Simulation summary

* a-Se65Si35: r2SCAN+rVV10 (remark: a learned potential made the glass; its conductivities tend to be high) Cahill-Pohl minimum thermal conductivity at 300 K 0.28 W/(m K), Cahill-Pohl minimum thermal conductivity at high temperature 0.29 W/(m K), longitudinal speed of sound 2.40 km/s, transverse speed of sound 1.34 km/s
* a-Nb0.76Hf0.24O2.38: r2SCAN+rVV10 (remark: a learned potential made the glass) Cahill-Pohl minimum thermal conductivity at 300 K 0.83 W/(m K), Cahill-Pohl minimum thermal conductivity at high temperature 0.90 W/(m K), longitudinal speed of sound 4.59 km/s, transverse speed of sound 2.47 km/s
* a-Hf0.69Sc0.16Ti0.15O1.92: r2SCAN+rVV10 (remark: a learned potential made the glass) Cahill-Pohl minimum thermal conductivity at 300 K 0.95 W/(m K), Cahill-Pohl minimum thermal conductivity at high temperature 1.1 W/(m K), longitudinal speed of sound 4.97 km/s, transverse speed of sound 2.55 km/s
* a-As21In17Se53Te9: r2SCAN+rVV10 (remark: a learned potential made the glass; its conductivities tend to be high) Cahill-Pohl minimum thermal conductivity at 300 K 0.31 W/(m K), Cahill-Pohl minimum thermal conductivity at high temperature 0.31 W/(m K), longitudinal speed of sound 2.54 km/s, transverse speed of sound 1.37 km/s
* a-Al0.82Y0.18O1.5: r2SCAN+rVV10 (remark: a learned potential made the glass) Cahill-Pohl minimum thermal conductivity at 300 K 1.3 W/(m K), Cahill-Pohl minimum thermal conductivity at high temperature 1.6 W/(m K), longitudinal speed of sound 7.13 km/s, transverse speed of sound 3.88 km/s
* a-As18Ge36Te46: r2SCAN+rVV10 (remark: a learned potential made the glass; its conductivities tend to be high) Cahill-Pohl minimum thermal conductivity at 300 K 0.29 W/(m K), Cahill-Pohl minimum thermal conductivity at high temperature 0.30 W/(m K), longitudinal speed of sound 2.52 km/s, transverse speed of sound 1.38 km/s
* a-Al0.53Y0.47OxNy (N/(N+O) = 0.35): r2SCAN+rVV10 (remark: a learned potential made the glass) Cahill-Pohl minimum thermal conductivity at 300 K 1.1 W/(m K), Cahill-Pohl minimum thermal conductivity at high temperature 1.3 W/(m K), longitudinal speed of sound 6.48 km/s, transverse speed of sound 3.47 km/s
* a-B0.61P0.22Ca0.17O1.635: r2SCAN+rVV10 (remark: a learned potential made the glass) Cahill-Pohl minimum thermal conductivity at 300 K 1.0 W/(m K), Cahill-Pohl minimum thermal conductivity at high temperature 1.2 W/(m K), longitudinal speed of sound 5.32 km/s, transverse speed of sound 2.93 km/s
* amorphous Ge35As15Sn15Te35: r2SCAN+rVV10 (remark: a learned potential made the glass; its conductivities tend to be high) Cahill-Pohl minimum thermal conductivity at 300 K 0.33 W/(m K), Cahill-Pohl minimum thermal conductivity at high temperature 0.34 W/(m K), longitudinal speed of sound 2.77 km/s, transverse speed of sound 1.51 km/s
* a-Se0.5As0.3Te0.2: r2SCAN+rVV10 (remark: a learned potential made the glass; its conductivities tend to be high) Cahill-Pohl minimum thermal conductivity at 300 K 0.25 W/(m K), Cahill-Pohl minimum thermal conductivity at high temperature 0.25 W/(m K), longitudinal speed of sound 2.13 km/s, transverse speed of sound 1.15 km/s
* a-Zn0.65In0.3Ga0.05O1.175: r2SCAN+rVV10 (remark: a learned potential made the glass) Cahill-Pohl minimum thermal conductivity at 300 K 0.91 W/(m K), Cahill-Pohl minimum thermal conductivity at high temperature 1.0 W/(m K), longitudinal speed of sound 5.01 km/s, transverse speed of sound 2.42 km/s
* a-Al0.65Si0.35O1.675: r2SCAN+rVV10 (remark: a learned potential made the glass) Cahill-Pohl minimum thermal conductivity at 300 K 1.3 W/(m K), Cahill-Pohl minimum thermal conductivity at high temperature 1.6 W/(m K), longitudinal speed of sound 7.04 km/s, transverse speed of sound 4.01 km/s
* a-As44Se56: r2SCAN+rVV10 (remark: a learned potential made the glass; its conductivities tend to be high) Cahill-Pohl minimum thermal conductivity at 300 K 0.26 W/(m K), Cahill-Pohl minimum thermal conductivity at high temperature 0.27 W/(m K), longitudinal speed of sound 2.19 km/s, transverse speed of sound 1.16 km/s
* a-C0.61Si0.26N0.13 (2.732 g/cc): r2SCAN+rVV10 (remark: a learned potential made the glass) Cahill-Pohl minimum thermal conductivity at 300 K 1.7 W/(m K), Cahill-Pohl minimum thermal conductivity at high temperature 2.8 W/(m K), longitudinal speed of sound 10.9 km/s, transverse speed of sound 6.30 km/s
* a-Hf0.67Si0.27Al0.06O1.97: r2SCAN+rVV10 (remark: a learned potential made the glass) Cahill-Pohl minimum thermal conductivity at 300 K 0.93 W/(m K), Cahill-Pohl minimum thermal conductivity at high temperature 1.0 W/(m K), longitudinal speed of sound 4.89 km/s, transverse speed of sound 2.54 km/s
* a-Al0.88Ti0.12O1.56: r2SCAN+rVV10 (remark: a learned potential made the glass) Cahill-Pohl minimum thermal conductivity at 300 K 1.4 W/(m K), Cahill-Pohl minimum thermal conductivity at high temperature 1.9 W/(m K), longitudinal speed of sound 8.05 km/s, transverse speed of sound 4.45 km/s
* a-Si–C–H (31 at.% Si, 60 at.% C and 9 at.% H, 2.423 g/cc): r2SCAN+rVV10 (remark: a learned potential made the glass) Cahill-Pohl minimum thermal conductivity at 300 K 1.6 W/(m K), Cahill-Pohl minimum thermal conductivity at high temperature 2.4 W/(m K), longitudinal speed of sound 9.74 km/s, transverse speed of sound 5.76 km/s
* a-Sn0.75Ga0.13Zn0.12O1.815: r2SCAN+rVV10 (remark: a learned potential made the glass) Cahill-Pohl minimum thermal conductivity at 300 K 0.98 W/(m K), Cahill-Pohl minimum thermal conductivity at high temperature 1.1 W/(m K), longitudinal speed of sound 5.30 km/s, transverse speed of sound 2.75 km/s
* a-C–H (78 at.% C and 22 at.% H, 2.063 g/cc): r2SCAN+rVV10 (remark: a learned potential made the glass) Cahill-Pohl minimum thermal conductivity at 300 K 1.9 W/(m K), Cahill-Pohl minimum thermal conductivity at high temperature 3.4 W/(m K), longitudinal speed of sound 11.0 km/s, transverse speed of sound 6.40 km/s
* amorphous As24Se76: r2SCAN+rVV10 (remark: a learned potential made the glass; its conductivities tend to be high) Cahill-Pohl minimum thermal conductivity at 300 K 0.24 W/(m K), Cahill-Pohl minimum thermal conductivity at high temperature 0.24 W/(m K), longitudinal speed of sound 2.04 km/s, transverse speed of sound 1.06 km/s
* amorphous Al37Ta35Hf28 oxide: r2SCAN+rVV10 (remark: a learned potential made the glass) Cahill-Pohl minimum thermal conductivity at 300 K 0.92 W/(m K), Cahill-Pohl minimum thermal conductivity at high temperature 1.0 W/(m K), longitudinal speed of sound 4.82 km/s, transverse speed of sound 2.56 km/s
* a-Hf0.65Ta0.35O2.175: r2SCAN+rVV10 (remark: a learned potential made the glass) Cahill-Pohl minimum thermal conductivity at 300 K 0.88 W/(m K), Cahill-Pohl minimum thermal conductivity at high temperature 0.96 W/(m K), longitudinal speed of sound 4.46 km/s, transverse speed of sound 2.40 km/s
* a-Ge50S39Si11: r2SCAN+rVV10 (remark: a learned potential made the glass; its conductivities tend to be high) Cahill-Pohl minimum thermal conductivity at 300 K 0.51 W/(m K), Cahill-Pohl minimum thermal conductivity at high temperature 0.54 W/(m K), longitudinal speed of sound 3.73 km/s, transverse speed of sound 2.16 km/s
* a-C19H16O7Si58 (2.292 g/cc): r2SCAN+rVV10 (remark: a learned potential made the glass) Cahill-Pohl minimum thermal conductivity at 300 K 1.3 W/(m K), Cahill-Pohl minimum thermal conductivity at high temperature 1.6 W/(m K), longitudinal speed of sound 7.61 km/s, transverse speed of sound 4.62 km/s
* a-Al0.55Si0.26P0.19O1.82: r2SCAN+rVV10 (remark: a learned potential made the glass) Cahill-Pohl minimum thermal conductivity at 300 K 1.2 W/(m K), Cahill-Pohl minimum thermal conductivity at high temperature 1.4 W/(m K), longitudinal speed of sound 6.50 km/s, transverse speed of sound 3.76 km/s
* a-In0.8W0.2O1.8: r2SCAN+rVV10 (remark: a learned potential made the glass) Cahill-Pohl minimum thermal conductivity at 300 K 0.78 W/(m K), Cahill-Pohl minimum thermal conductivity at high temperature 0.85 W/(m K), longitudinal speed of sound 4.35 km/s, transverse speed of sound 2.17 km/s
* a-B-H (40 at.% H, balance B, 1.435 g/cc): r2SCAN+rVV10 (remark: a learned potential made the glass) Cahill-Pohl minimum thermal conductivity at 300 K 1.6 W/(m K), Cahill-Pohl minimum thermal conductivity at high temperature 2.2 W/(m K), longitudinal speed of sound 7.33 km/s, transverse speed of sound 4.20 km/s
* amorphous Zn67Ga33 oxide: r2SCAN+rVV10 (remark: a learned potential made the glass) Cahill-Pohl minimum thermal conductivity at 300 K 0.98 W/(m K), Cahill-Pohl minimum thermal conductivity at high temperature 1.1 W/(m K), longitudinal speed of sound 5.23 km/s, transverse speed of sound 2.63 km/s
* a-Si0.57B0.43 (2.171 g/cc): r2SCAN+rVV10 (remark: a learned potential made the glass) Cahill-Pohl minimum thermal conductivity at 300 K 1.2 W/(m K), Cahill-Pohl minimum thermal conductivity at high temperature 1.6 W/(m K), longitudinal speed of sound 8.16 km/s, transverse speed of sound 4.95 km/s
* a-Zn0.68In0.32O1.16: r2SCAN+rVV10 (remark: a learned potential made the glass) Cahill-Pohl minimum thermal conductivity at 300 K 0.91 W/(m K), Cahill-Pohl minimum thermal conductivity at high temperature 1.0 W/(m K), longitudinal speed of sound 4.98 km/s, transverse speed of sound 2.42 km/s
* amorphous Ge49Te28Se23: r2SCAN+rVV10 (remark: a learned potential made the glass; its conductivities tend to be high) Cahill-Pohl minimum thermal conductivity at 300 K 0.33 W/(m K), Cahill-Pohl minimum thermal conductivity at high temperature 0.33 W/(m K), longitudinal speed of sound 2.68 km/s, transverse speed of sound 1.48 km/s
* a-Sn0.56In0.39Si0.05O1.805: r2SCAN+rVV10 (remark: a learned potential made the glass) Cahill-Pohl minimum thermal conductivity at 300 K 0.95 W/(m K), Cahill-Pohl minimum thermal conductivity at high temperature 1.1 W/(m K), longitudinal speed of sound 5.24 km/s, transverse speed of sound 2.66 km/s